{"compound": "cubic BeZn3S4", "space_group": "P-43m, #215", "system": "+0.8% uniaxial strain along [001]", "method": "r2SCAN", "minimum optical phonon frequency ω_min at the Γ point (imaginary modes negative) [cm⁻¹]": 97.13, "average electronic part of the relative permittivity": 5.316, "long-wavelength index of refraction (isotropic average)": 2.306, "ne − no": 0.008}
{"compound": "rhombohedral Hf2ZnN", "space_group": "R-3m, #166", "system": "+2.4% biaxial strain in the (0001) plane, other dimensions held", "method": "r2SCAN", "remark": "doubtful", "⟨vF⟩ [10⁵ m/s]": 5.023}